DFT results

Bi4MgO8 in P-1, conduction electrons by r2SCAN + spin-orbit coupling (remark: The undoped crystal's own electrons and holes change the coefficient by 10 μV/K or more up to 10¹⁸ per cm³ at 900 K, and the second set's often at heavier doping and lower temperature too. Those values hang on the gap, and on giving electrons and holes the same relaxation time. r2SCAN usually makes a gap too narrow. HSE06 gives these bands a gap of 1.68 eV) -> Seebeck coefficient S at T = 600 K and doping concentration 1e+18 cm⁻³ -629 μV/K, Seebeck coefficient S at T = 600 K and doping concentration 1e+19 cm⁻³ -431 μV/K, Seebeck coefficient S at T = 600 K and doping concentration 1e+20 cm⁻³ -238 μV/K, Seebeck coefficient S at T = 600 K and doping concentration 1e+21 cm⁻³ -79 μV/K
RhAs2 in P2_1/c, at 600 K by r²SCAN -> phonon thermal conductivity (κph) 13 W/m·K, κ_lat without phonon-isotope scattering 13 W/m·K, lattice thermal conductivity at a crystallite size of 100 nm 8.5 W/m·K, lattice heat diffusivity 5.7 mm²/s, constant-volume heat capacity 2.32 MJ/(m³ K), heat-capacity-weighted phonon–phonon linewidth in per cent of frequency 0.53
Ca2SnO4 in Pbam, Sn 3d5/2 core level by HSE -> binding energy with respect to the top of the valence band 480.62 eV
InGa7As8 in F-43m by r²SCAN -> directionally averaged high-frequency permittivity 11.99